First-principles data

PBEsol predicts that FeLiLu₂O₆ [R3̄] (120° spiral spin structure) has a mean nearest-neighbour distance of 1.918 Å.
HSE06 gives Ruddlesden-Popper Ba₂O₄Sn [I4/mmm] (+2% uniaxial deformation along [110], cell otherwise fixed) a mean nearest-neighbour distance of 2.237 Å, a shortest center-to-vertex distance in the Sn coordination polyhedron of 2.057 Å and a distance from tin to the furthest atom in its first coordination sphere of 2.098 Å.
PBEsol gives Fe₂Si₂U [I4/mmm] (+2.25% (001) biaxial strain, out-of-plane dimension fixed) a mean nearest-neighbour distance of 2.425 Å, a shortest center-to-vertex distance in the U coordination polyhedron of 3.036 Å and a distance from uranium to the furthest atom in its first coordination sphere of 3.375 Å.
r2SCAN predicts that TaCoPd6 [P-6m2] (on the lattice of TaNbPd6) has a mean nearest-neighbour distance of 2.737 Å and a mean distance between the cobalt site and the 12 closest atoms of 2.780 Å.
r2SCAN predicts that MoOs₃ [Pmmn] (+1.5% (100) biaxial strain, out-of-plane dimension fixed) has a mean nearest-neighbour distance of 2.710 Å, a shortest center-to-vertex distance in the Mo coordination polyhedron of 2.713 Å and a distance from molybdenum to the furthest atom in its first coordination sphere of 2.817 Å.
PBEsol gives Co₃Ni₅ [I4̄m2] (at the lattice parameters of Rh₃Ni₅) a mean nearest-neighbour distance of 2.526 Å and a mean distance between the cobalt site and the 12 closest atoms of 2.544 Å.
rVV10 gives SnPbAs2 [R3m] (on the lattice of SnSbAs2) a mean nearest-neighbour distance of 2.907 Å and a mean distance between the lead site and the 3 closest atoms of 2.983 Å.
r2SCAN predicts that LaYTa2O8 [C2] (+2% biaxial strain in the (001) plane, other dimensions held) has a mean nearest-neighbour distance of 1.983 Å, a shortest center-to-vertex distance in the Y coordination polyhedron of 2.354 Å and a distance from yttrium to the furthest atom in its first coordination sphere of 2.526 Å.
r2SCAN+D3(BJ) predicts that PNO2F6 [C2/m] (+2% biaxial strain in the (001) plane, other dimensions held) has a mean nearest-neighbour distance of 1.473 Å, a shortest center-to-vertex distance in the F coordination polyhedron of 1.611 Å and a distance from fluorine to the furthest atom in its first coordination sphere of 1.625 Å.
r2SCAN predicts that Ge₃Pb [R3m] (at the lattice parameters of SnGe₃) has a mean nearest-neighbour distance of 2.510 Å and a mean distance between the lead site and the 4 closest atoms of 2.633 Å.
r2SCAN+D3(BJ) gives AlBrS [P2₁/m] (at the lattice parameters of AlSCl) a mean nearest-neighbour distance of 2.240 Å and a mean radius of the first coordination shell around the bromine site of 2.223 Å.
r2SCAN predicts that CuPt₇ [Fm3̄m] (+2% uniaxial deformation along [111], cell otherwise fixed) has a mean nearest-neighbour distance of 2.762 Å, a shortest center-to-vertex distance in the Pt coordination polyhedron of 2.762 Å and a distance from platinum to the furthest atom in its first coordination sphere of 2.799 Å.
r2SCAN gives CaIrSn₂ [Cmcm] (sheared by +3% between the [010] and [001] axes) a mean nearest-neighbour distance of 2.805 Å, a shortest center-to-vertex distance in the Ir coordination polyhedron of 2.721 Å and a distance from iridium to the furthest atom in its first coordination sphere of 3.229 Å.
HSE06 predicts that AsBCdO₅ [P3₁21] (at the lattice parameters of CaBAsO₅) has a mean nearest-neighbour distance of 1.650 Å and a mean distance between the cadmium site and the 10 closest atoms of 2.646 Å.
PBEsol gives Sr2UCu2S5 [C2/m] (+3% shear strain between [001] and [010]) a mean nearest-neighbour distance of 2.452 Å, a shortest center-to-vertex distance in the Sr coordination polyhedron of 2.906 Å and a distance from strontium to the furthest atom in its first coordination sphere of 3.596 Å.
HSE06 predicts that Mg₂O₈Si₂Sn [C2/m] (at the lattice parameters of Mg₂SnGe₂O₈) has a mean nearest-neighbour distance of 1.889 Å and a mean distance between the silicon site and the 6 closest atoms of 1.851 Å.
r2SCAN gives Cd₃MgSe₄ [P2₁/m] (at the lattice parameters of MgCd₃S₄) a mean nearest-neighbour distance of 2.675 Å and a mean distance between the selenium site and the 6 closest atoms of 2.701 Å.
r2SCAN gives Al₃GeIrSnY₃ [P6̄] (+1.5% uniaxial deformation along [112̄0], cell otherwise fixed) a mean nearest-neighbour distance of 2.777 Å, a shortest center-to-vertex distance in the Ge coordination polyhedron of 2.825 Å and a distance from germanium to the furthest atom in its first coordination sphere of 3.006 Å.
r2SCAN gives Ru₂Si₄TiW [P2/m] (at the lattice parameters of TiWNi₂Si₄) a mean nearest-neighbour distance of 2.434 Å and a mean distance between the ruthenium site and the 6 closest atoms of 2.438 Å.
r2SCAN gives Co₂NiRhW₂ [C2] (+1.6% (001) biaxial strain, out-of-plane dimension fixed) a mean nearest-neighbour distance of 2.593 Å, a shortest center-to-vertex distance in the Co coordination polyhedron of 2.573 Å and a distance from cobalt to the furthest atom in its first coordination sphere of 2.781 Å.
PBEsol predicts that Ir₃Mn [I4/mmm] (two-up, one-down spin sequence) has a mean nearest-neighbour distance of 2.669 Å.
r2SCAN predicts that Sb₂SnZn [I4̄2d] (+2.4% uniaxial deformation along [110], cell otherwise fixed) has a mean nearest-neighbour distance of 2.706 Å, a shortest center-to-vertex distance in the Zn coordination polyhedron of 2.659 Å and a distance from zinc to the furthest atom in its first coordination sphere of 2.680 Å.
PBEsol predicts that Mn3CoFe6Ni6 [I4mm] (+3% uniaxial strain along [001], other dimensions held) has a mean nearest-neighbour distance of 2.434 Å, a shortest center-to-vertex distance in the Mn coordination polyhedron of 2.437 Å and a distance from manganese to the furthest atom in its first coordination sphere of 2.663 Å.
r2SCAN gives Ba₃Cr₂O₈ [R3̄m] (+2.25% (101̄0) biaxial strain, out-of-plane dimension fixed) a mean nearest-neighbour distance of 1.934 Å, a shortest center-to-vertex distance in the Ba coordination polyhedron of 2.673 Å and a distance from barium to the furthest atom in its first coordination sphere of 2.985 Å.
rev-vdW-DF2 gives S₂Sc₂Se₃Zn₂ [P3̄m1] (at the lattice parameters of Zn₂Al₂S₂Se₃) a mean nearest-neighbour distance of 2.454 Å and a mean distance between the scandium site and the 4 closest atoms of 2.487 Å.
r2SCAN gives Ir3Al3Si [R-3m] (on the lattice of Co3Al3Si) a mean nearest-neighbour distance of 2.402 Å and a mean distance between the iridium site and the 8 closest atoms of 2.416 Å.
r2SCAN predicts that CrCu₂GeSe₄ [I4̄2m] (at the lattice parameters of Cu₂CrSiSe₄) has a mean nearest-neighbour distance of 2.395 Å and a mean distance between the germanium site and the 4 closest atoms of 2.377 Å.
HSE06 gives TiRuAl2 [F-43m] (+2.25% biaxial strain in the (111) plane, other dimensions held) a mean nearest-neighbour distance of 2.628 Å, a shortest center-to-vertex distance in the Ti coordination polyhedron of 2.616 Å and a distance from titanium to the furthest atom in its first coordination sphere of 2.697 Å.
r2SCAN predicts that CuIr₄NiW₂ [P4/nmm] (+3% (001) biaxial strain, out-of-plane dimension fixed) has a mean nearest-neighbour distance of 2.716 Å, a shortest center-to-vertex distance in the Ni coordination polyhedron of 2.714 Å and a distance from nickel to the furthest atom in its first coordination sphere of 2.834 Å.
PBEsol predicts that CdSn₄Te₅ [I4] (at the lattice parameters of Sn₄GeTe₅) has a mean nearest-neighbour distance of 3.057 Å and a mean distance between the cadmium site and the 6 closest atoms of 3.055 Å.
r2SCAN predicts that Al₅Pt₄Ta [P4/mmm] (at the lattice parameters of TaNi₄Al₅) has a mean nearest-neighbour distance of 2.524 Å and a mean distance between the platinum site and the 8 closest atoms of 2.516 Å.
HSE06 gives ZnTe [F-43m] (+1.12% shear strain between [110] and [001]) a mean nearest-neighbour distance of 2.656 Å, a shortest center-to-vertex distance in the Te coordination polyhedron of 2.656 Å and a distance from tellurium to the furthest atom in its first coordination sphere of 2.666 Å.